Computed values

Nb impurity at the Σ7 (21-30)[0001] symmetric tilt grain boundary in hexagonal close-packed Ru, one impurity atom per 0.61 nm² | RPBE (remark: only its sign in r2SCAN was checked against measurements; the host has moments that may be an artifact) | Rice-Wang ΔW_sep per solute, most favorable free-surface site on either side of the fracture (< 0 embrittling) 0.31 eV
the second transition state in the aqueous cleavage of the Si-O bond of Si(OH)2-O in the ring Si(OH)2O(Si(OH)2O)2 (a cluster model of strained SiO2) by water, 3 further explicit waters, in pure water, associative path; at this point: Si-O breaks and H transfer | ωB97M-V/SMD//B3LYP-D4 | Wiberg bond index of the Si–O bond to the leaving group 0.41 | net atomic charge of the silicon centre from intrinsic atomic orbitals 1.88 e | q_IAO(leaving O) -0.95 e
model SiOCH: methylated a-SiO2, 2.8 Si-CH3 nm⁻², 1.4 OH nm⁻², reaction O-[C6H15Si]* + Ru(EtCp)2 → O-Ru(EtCp)* + [C6H15Si]EtCp (Ru(EtCp)2 = bis(ethylcyclopentadienyl)ruthenium) at a full inhibitor layer of (tert-butyl)(dimethylamino)dimethylsilane (bound by SiMe2(tBu)(NMe2) + H* → SiC6H15* + C2H7N; 0.7 per nm²), cell footprint 1.45 nm², gas pressure set to 10 Pa | transition-state theory on r2SCAN+rVV10 (remark: not checked against measurements; a structure isn't fully relaxed; from a constrained structure, not a true saddle; one patch of a glass that a learned potential made; the slab may have a lower form; with estimated vibrations) | log10 of the pre-exponential factor for the reaction from the adsorbed state in s⁻¹ at 250 °C 13.2 | log k (base 10, k in s⁻¹) for the surface reaction from the adsorbed state at 250 °C -19.2
bare CoSi2(111), ending in a Si-Co-Si trilayer, O atom (in C3H5O; bonded to C, and to Si of the surface) of reacted EtCOOH (split into C3H5O (on Co and Si) and OH (on Si)), coverage 0.91 per nm² | r2SCAN ΔSCF on r2SCAN+rVV10 geometries (remark: not checked against measurements; other products may be lower) | core-level O 1s binding-energy shift (relative to O bonded to C in gaseous EtCOOH, after adding the adsorbate-free surface's work function) -1.06 eV | initial-state part of the O 1s shift (relative to O bonded to C in gaseous EtCOOH, after adding the adsorbate-free surface's work function) 2.50 eV | final-state (screening) part of the O 1s shift (relative to O bonded to C in gaseous EtCOOH, after adding the adsorbate-free surface's work function) -3.56 eV
amorphous HfO2 with 6.7 OH/nm², reaction Hf(NEtMe)4 → HfC12H32N4(H)* (in which the surface's O-H bond parts, with what it took from the surface in brackets; Hf(NEtMe)4 = tetrakis(ethylmethylamido)hafnium) at a full inhibitor layer of butylphosphonic acid (bound by BuPO3H2 + OH* → PC4H10O3* + H2O; 3.3 per nm²), 1.19 nm² surface unit cell | optB88-vdW//r2SCAN+rVV10 (remark: not checked against measurements; one patch of a glass that a learned potential made) | energy change of reaction from isolated reactants to adsorbed products -0.46 eV
Ni2Si (Pnma), oxygen in an interstitial position | r2SCAN | Ω_rel (supercell size: 192 sites) 9.3 Å³ | nearest defect atom–Si distance 1.75 Å | Q_Bader(O), defect atom -1.61 e
gas-phase dissociation GaMeF2⁺ → GaMeF + F⁺ | ωB97M-V//ωB97X-D3(BJ) (remark: not checked against measurements) | reaction energy for dissociation at 0 K 11.79 eV
pristine Cu(111), 1-hexyne adsorbed, cell footprint 0.88 nm², gas pressure set to 10 Pa | transition-state theory on optB88-vdW//r2SCAN+rVV10 (remark: not checked against measurements) | log10(θ) at adsorption-desorption equilibrium for the intact molecule, 250 °C, reactions ignored -0.7
Ba-doped, O-deficient tetragonal HfO2 (P42/nmc) with Ba on 3.12% of cation sites and compensating vacancies on 1.56% of O sites, stress-free, Hf31BaO63 SQS supercell, one configuration | r2SCAN (remark: not checked against measurements; the tetragonal cell is distorted, and is tetragonal only on average) | calculated E_gap (counting any defect levels) 4.83 eV
RuSi (Pm-3m), self-supporting film (orientation (110), thickness 1.24 nm), thickness 6 ML, temperature 300 K, current direction [001], resolved by atomic-sphere weights | r2SCAN | relative contribution of atomic layer 1 from the top (ruthenium and silicon) to the ballistic conductance 26.2 % | relative contribution of atomic layer 2 from the top (ruthenium and silicon) to the ballistic conductance 11.6 % | relative contribution of atomic layer 3 from the top (ruthenium and silicon) to the ballistic conductance 12.1 %
hydroxylated α-Al2O3(0001), with 15.3 bridging OH per nm², band of the O-H stretch of hydrogen-bonded OH bonded to two Al (2 modes per cell) at the reacting site before the step O-H* + HfCl4 → O-HfCl3* + HCl, 1.4 nm² cell | PBEsol (remark: not checked against measurements; rough, from few k-points) | IIR per cell (in-plane, x + y) 1400 km/mol
gaseous Ga(C2H5)2(SiH3) | ωB97X-D3(BJ) | μ_tot 1.28 D